DFT results

free-standing (100) slab of tetragonal (P42/nmc) ZrO₂ with 8 cation layers, indexed with a = 3.6 Å, b = 3.6 Å, c = 5.2 Å, coverage of 5 H₂O per 37 Å² on each surface; one-shot HSE06 on r2SCAN+rVV10 orbitals and geometries (remark: this method missed its lab check; some molecules are loosely bound and turn easily; sensitive to the arrangement of H; the k-mesh can miss a band edge); ionisation energy (from the bulk band edge, mean of both faces): 6.80 eV
free-standing HfO₂ slab (parent phase: polar orthorhombic Pca21, orientation: (011), cation layers: 8), bulk P ∥ c, 1×2 cell, 1 × [OH⁻(ads) on the +P face, H⁺(ads) on the −P face] per 74 Å² cell; r2SCAN+rVV10 (remark: the same calculation in HSE06 missed its lab check; sensitive to the arrangement of H; the k-mesh can miss a band edge); ionisation energy (from the bulk band edge, polarization's positive face): 6.42 eV; ionisation energy (from the bulk band edge, polarization's negative face): 6.94 eV